Calculations on the recoil ejection of Zn from the surface of rearranged amorphous InGaZnO4 with OH, then modified by replacing OH with Cl (3.4 per nm²) (kick along the outward normal to the Zn atom, which has 3 Zn-O and 1 Zn-Cl bonds to the surface and lies 1.79 Å below the highest atom, 1.16 nm² cell at 0 K, one trajectory after a recoil of 14.59 eV, the departing fragment being the kicked atoms with any ligands that hung on them, less any that have broken away) with r²SCAN molecular dynamics (remark: a learned potential made the glass) yield a decelerating force on the departing fragment at 192.41 fs of 1.14 eV/Å.
With r²SCAN molecular dynamics, we obtain for the recoil ejection of HfBr2 from the surface of (-111) facet of monoclinic HfO2, bare before replacement of O by 2 Br at 3.1 nm⁻² (kick along the outward normal to the group HfBr2 as a whole with ligands that it shared with its neighbours, which has 4 Hf-O and 3 Br-Hf bonds to the surface and whose Hf lies 2.50 Å below the highest atom, 1.31 nm² cell at 0 K, one trajectory after a recoil of 30.62 eV, the departing fragment being the kicked atoms with any ligands that hung on them, less any that have broken away) a decelerating force on the departing fragment at 114 fs of 5.47 eV/Å, a decelerating force on the departing fragment at 137.74 fs of 2.87 eV/Å, a decelerating force on the departing fragment at 168.04 fs of -2.23 eV/Å, a decelerating force on the departing fragment at 197.65 fs of 3.53 eV/Å, a decelerating force on the departing fragment at 233.07 fs of 3.01 eV/Å and a decelerating force on the departing fragment at 271.27 fs of 2.59 eV/Å.